Compound; Case; Functional; Remark; G(reactant complex) − G(separated reactants) at 25 °C [kJ mol⁻¹]
YCl2(H2O)–OY(OH)2(H2O) + H2O (aqueous Y–O cleavage, Y2O3 cluster model); hydrolysis in pure water, 3 additional explicit water molecules; LC-ωPBE-D3(BJ)/SMD//B3LYP-D4; "this method missed its lab check; includes the metal's uptake of water; the metal may hold too few waters; forms with a further bridge, which can be much lower, were left out"; -101.4